[vdW-DF2] LiF2H (R-3m), (10-10)-oriented surface, 5.2 Å thick film: valence band maximum below the vacuum level = 8.81 eV
[PBEsol+DMFT] Fe3Si (Fm-3m), Zn_Fe (next to 4 Fe and 4 Si), on 1 of 24 sublattice sites: maximum long-time d-shell magnetic moment in the paramagnetic phase = 2.306 μ_B, maximum equal-time d-shell moment = 2.579 μ_B
[r²SCAN] YAsO (Imm2), (100)-oriented surface, 3.9 Å thick film: specific surface energy = 0.72 J/m2
[vdW-DF3-opt2] C11b AlCr2 (I4/mmm), Zn_Al, on 1 of 9 sublattice sites: electronic density of states near the Fermi level (within about 0.4 eV) = 0.784 states/eV per atom
[PET-OMat-S (machine-learned potential)] AgPtLa2Mg4 (Amm2), (010)-oriented surface, 8.8 Å thick film: specific surface energy = 0.82 J/m2
[r2SCAN+rVV10] hexagonal Sb2Te (P-3m1), P substituting for Sb (site 2 of 3), 1 in 24: a-axis lattice constant = 4.295 Å, lattice parameter c = 17.77 Å, ⟨dNN⟩ (dopant site, 6-fold coordination) = 3.013 Å, relative variation of the volume per atom = -0.905 %
[GGA-PBEsol] InTi2Hf (P4/mmm): volume = 18.5 Å³ per atom
[GGA-PBEsol] HgCu2SiS3Se (Cm), (010)-oriented surface, 7.8 Å thick film: specific surface energy = 0.49 J/m2
[DFT-LDA] Y2CS (P63/mmc), (11-20)-oriented surface, 3.7 Å thick film: E_vac − E_CBM = 2.55 eV
[r²SCAN] Ca3LaTi4O12 (Pm), F substituting for O (site 4 of 8), 1 in 24: ΔE_sub = 0.36 eV
[r²SCAN] UPS (P4/nmm): electronic density of states near the Fermi level (within about 0.4 eV) = 0.850 states/eV per atom, spin polarization near EF = 80.02 %, max. atomic spin moment ms = 2.216 μ_B; vs observed: ordered moment = 1.6 μB (ZrSiS type, for U)
[HSE] AlNi4U (F-43m), In_Al, on 1 of 4 sublattice sites: electronic density of states near the Fermi level (within about 0.4 eV) = 0.705 states/eV per atom
[r²SCAN] SnGe5 (P21/m), (010)-oriented surface, 6.2 Å film with H-terminated surfaces: surface energy referenced to the bulk and molecular H2 = 0.327 J/m2
[r²SCAN] α-AuTi, Re_Ti, on 1 of 16 sublattice sites: ΔE_sub = 1.58 eV
[DFT-LDA] TiCaF6 (Fm-3m), (110)-oriented surface, 11.6 Å thick film (remark: doubtful: it includes the strain energy of another functional's geometry): specific surface energy = 0.59 J/m2
[HISS] NiPd5 (P4/mmm), (101)-oriented surface, 7.9 Å thick film (remark: doubtful): WF = 4.55 eV
[r2SCAN+rVV10] Al2Ag2S3Se (C2), Sb_S (site 1 of 2), on 1 of 12 sublattice sites: total spin moment ms of the cell = 1 μ_B, max. atomic spin moment ms = 0.257 μ_B
[HSE] Al4InN4As (I-4): electron band mass = 0.24 m_0
[r²SCAN] SnTiO3 (Pm), Ag substituting for Sn, 1 in 6: ΔE_sub = 1.91 eV
[GGA-PBEsol] Zr2Ni3Sn2 (R3m), neutral Sn-on-Zr antisite (13-fold site), 28-atom cell: electronic density of states near the Fermi level (within about 0.4 eV) = 0.520 states/eV per atom
[DFT-LDA] CuLiNaF6 (P312), (11-20)-oriented surface, 5.0 Å thick film: electronic density of states near the Fermi level (within about 0.2 eV) = 0.630 states/eV per atom, max. atomic spin moment ms = 0.000 μ_B
[HSE] GaMg3 (Pm-3m), (111)-oriented surface, 7.5 Å thick film: computed Eg = 0.00 eV
[MS1] AlB2-type ZrB2 (P6/mmm), Ga substituting for Zr, 1 in 8: ΔE_sub = 4.98 eV
[r²SCAN] RhHfSi (Pnma): E_f = -1.12 eV per atom